## Hf2Ti2Ni4SiGe3 (Cm)
DFT-PBEsol results
volume: 15.2 Å³ per atom

## Zr3NbN3 (Cmcm), (110) surface, 12.6 Å film
DFT-HSE06 results
density of states within about 0.2 eV of the Fermi level: 0.477 states/eV per atom